1. the gas-phase ion-pair formation e⁻ + ReO2Cl2 → ReO2Cl⁺ + Cl⁻ + e⁻: CCSD(T)//ωB97X-D3(BJ) (remark: not checked against measurements; some of this molecule's thresholds have a large triples correction) E_th (thermochemical, 0 K) 9.36 eV